| compound | symmetry | functional | ΔE_f [eV per atom] |
|---|---|---|---|
| Ag₃ScZrTe₅ (silver scandium zirconium telluride) | No. 2 | r2SCAN+rVV10 | -0.69 |